A sheet of 1T-ferrous chloride (space group P-3m1) (4 monolayers) was studied in rev-vdW-DF2, where its mean nearest-neighbour distance equals 2.450 Å, its thickness between the outermost atoms equals 20.43 Å and its mean interlayer spacing ⟨d⟩ equals 5.867 Å.
trigonal Nb2Ta2CN3 (11-20) (space group P3m1) (4.5-Å-thick slab) was studied in PBE, where its mean nearest-neighbour distance equals 2.101 Å, its film thickness t from the outermost nuclear positions equals 2.841 Å and its minimum interatomic distance equals 2.033 Å.
Within PBEsol, tetragonal Al4Ni3Pt (110) (space group P4/mmm) (10.2-Å-thick slab) is found to have a mean nearest-neighbour distance of 2.457 Å, a film thickness t from the outermost nuclear positions of 8.456 Å and a minimum interatomic distance of 2.371 Å.
C40 tantalum disilicide (0001) (space group P6_422) (10.9-Å-thick slab) was studied in PBEsol, where its mean nearest-neighbour distance equals 2.576 Å, its film thickness t from the outermost nuclear positions equals 8.926 Å and its minimum interatomic distance equals 2.523 Å.
The (11-20) surface of KLiNb2Se4 (space group P-3m1) (5.3 Å film) was studied in PBEsol, where its mean nearest-neighbour distance equals 2.604 Å, its film thickness t from the outermost nuclear positions equals 4.772 Å and its minimum interatomic distance equals 2.436 Å.
A sheet of monoclinic molybdenum ditelluride (MoTe2) (space group P2_1/m) (2 monolayers) was studied in r²SCAN+D3(BJ), where its mean nearest-neighbour distance equals 2.733 Å, its thickness between the outermost atoms equals 11.20 Å and its mean interlayer spacing ⟨d⟩ equals 7.102 Å.
tetragonal Hg5Se4Te (100) (space group I-4m2) (6.6-Å-thick slab) was studied in r²SCAN, where its mean nearest-neighbour distance equals 2.653 Å, its film thickness t from the outermost nuclear positions equals 5.055 Å and its minimum interatomic distance equals 2.621 Å.
tetragonal AlGaLa2O6 (100) (space group I4/m) (8.1-Å-thick slab) was studied in PBEsol, where its mean nearest-neighbour distance equals 1.973 Å, its film thickness t from the outermost nuclear positions equals 7.425 Å and its minimum interatomic distance equals 1.817 Å.
A sheet of BeSiCTe (space group R3m) (3 layers) was studied in PBE+D3(BJ), where its mean nearest-neighbour distance equals 2.020 Å, its thickness between the outermost atoms equals 16.02 Å and its mean interlayer spacing ⟨d⟩ equals 6.269 Å.
monoclinic SnHfS4 (100) (space group P2_1) (12.4-Å-thick slab) was studied in PBEsol, where its mean nearest-neighbour distance equals 2.446 Å, its film thickness t from the outermost nuclear positions equals 11.98 Å and its minimum interatomic distance equals 2.404 Å.
The (110) surface of CrAu4 (space group I4/m) (4.6 Å film) was studied in PBE, where its mean nearest-neighbour distance equals 2.768 Å, its film thickness t from the outermost nuclear positions equals 3.331 Å and its minimum interatomic distance equals 2.753 Å.
Within PBE+D3(BJ), a sheet of monoclinic ZrHf2Se6 (space group C2/m) (2 monolayers) is found to have a mean nearest-neighbour distance of 2.672 Å, a thickness between the outermost atoms of 9.273 Å and a mean interlayer spacing ⟨d⟩ of 6.089 Å.
orthorhombic Al7Cu (010) (space group Cmmm) (17.3-Å-thick slab) was studied in PBE, where its mean nearest-neighbour distance equals 2.715 Å, its film thickness t from the outermost nuclear positions equals 16.86 Å and its minimum interatomic distance equals 2.637 Å.
A sheet of Bi4SeTe5 (space group P2/m) (2 layers) was studied in PBE+D3(BJ), where its mean nearest-neighbour distance equals 3.066 Å, its thickness between the outermost atoms equals 17.62 Å and its mean interlayer spacing ⟨d⟩ equals 10.08 Å.
Within PBE, trigonal PtPdSbI (11-20) (space group P3m1) (4.2-Å-thick slab) is found to have a mean nearest-neighbour distance of 2.670 Å, a film thickness t from the outermost nuclear positions of 3.201 Å and a minimum interatomic distance of 2.608 Å.
Within PBEsol, a (100) film of Mg3Zn2O5 (about 13 Å thick ({211} on the underlying cubic axes), with Cd for the outermost Zn) is found to have a mean nearest-neighbour distance of 2.068 Å, a thickness between the outermost atoms of 12.39 Å and a nearest-neighbor distance between a substituted site and the rest of the film of 2.157 Å.
monoclinic Ge3STe2 (010) (space group Cm) (4.0-Å-thick slab) was studied in PBEsol, where its mean nearest-neighbour distance equals 2.592 Å, its film thickness t from the outermost nuclear positions equals 2.344 Å and its minimum interatomic distance equals 2.408 Å.
Within PBE, the (110) surface of MnCo2Ni (space group Pmm2) (8.2 Å film) is found to have a mean nearest-neighbour distance of 2.425 Å, a film thickness t from the outermost nuclear positions of 6.745 Å and a minimum interatomic distance of 2.347 Å.
Within PBEsol, the (110) surface of Na3Bi (space group Fm-3m) (8.1 Å film) is found to have a mean nearest-neighbour distance of 3.161 Å, a film thickness t from the outermost nuclear positions of 5.793 Å and a minimum interatomic distance of 3.106 Å.
Within PBEsol, thallium indium disulfide-III (11-20) (7.7-Å-thick slab) is found to have a mean nearest-neighbour distance of 2.654 Å, a film thickness t from the outermost nuclear positions of 6.479 Å and a minimum interatomic distance of 2.478 Å.
tetragonal Al3Ga2As5 (100) (space group I-4m2) (6.1-Å-thick slab) was studied in PBE, where its mean nearest-neighbour distance equals 2.471 Å, its film thickness t from the outermost nuclear positions equals 4.555 Å and its minimum interatomic distance equals 2.450 Å.
rhombohedral InAlPBi (11-20) (space group R3m) (6.5-Å-thick slab) was studied in PBEsol, where its mean nearest-neighbour distance equals 2.493 Å, its film thickness t from the outermost nuclear positions equals 5.106 Å and its minimum interatomic distance equals 2.320 Å.
The (110) surface plane of cubic trimanganese silicide (Mn3Si) (space group Fm-3m) (6.0-Å-thick slab) was studied in PBE, where its mean nearest-neighbour distance equals 2.416 Å, its film thickness t from the outermost nuclear positions equals 4.082 Å and its minimum interatomic distance equals 2.388 Å.
Within PBEsol, the (001) surface of MnP-type PdGe (space group Pnma) (12.4 Å film) is found to have a mean nearest-neighbour distance of 2.485 Å, a film thickness t from the outermost nuclear positions of 11.26 Å and a minimum interatomic distance of 2.471 Å.
Within PBE+D3(BJ), a sheet of rhombohedral BiSbTe3 (space group R3m) (1-layer slab) is found to have a mean nearest-neighbour distance of 3.051 Å, a thickness between the outermost atoms of 7.495 Å and a cell length a of 4.292 Å.
Within LDA, the (010) surface plane of orthorhombic bismuth selenoiodide (BiSeI) (space group Pnma) (6.3-Å-thick slab) is found to have a mean nearest-neighbour distance of 2.785 Å, a film thickness t from the outermost nuclear positions of 4.448 Å and a minimum interatomic distance of 2.540 Å.
Within PBE, the (110) surface of KAg3Se2 (space group C2/m) (12.7 Å film) is found to have a mean nearest-neighbour distance of 2.663 Å, a film thickness t from the outermost nuclear positions of 12.91 Å and a minimum interatomic distance of 2.490 Å.
orthorhombic Al2PAs (110) (space group Pmn2_1) (3.4-Å-thick slab) was studied in r²SCAN, where its mean nearest-neighbour distance equals 2.310 Å, its film thickness t from the outermost nuclear positions equals 1.818 Å and its minimum interatomic distance equals 2.282 Å.
The (10-10) surface of L11 PtAg (space group R-3m) (4.9 Å film) was studied in PBE, where its mean nearest-neighbour distance equals 2.705 Å, its film thickness t from the outermost nuclear positions equals 4.171 Å and its minimum interatomic distance equals 2.635 Å.
Within PBEsol, trigonal Zr2HfN3 (10-10) (space group P-3m1) (11.1-Å-thick slab) is found to have a mean nearest-neighbour distance of 2.164 Å, a film thickness t from the outermost nuclear positions of 9.806 Å and a minimum interatomic distance of 2.019 Å.
trigonal Zn2HgCdS4 (11-20) (space group P3m1) (10.0-Å-thick slab) was studied in PBE, where its mean nearest-neighbour distance equals 2.390 Å, its film thickness t from the outermost nuclear positions equals 8.828 Å and its minimum interatomic distance equals 2.265 Å.
A sheet of rhombohedral manganese thiogallate (MnGa2S4) (space group R3m) (1-layer slab) was studied in PBE+D3(BJ), where its mean nearest-neighbour distance equals 2.311 Å, its thickness between the outermost atoms equals 9.186 Å and its cell length a equals 3.649 Å.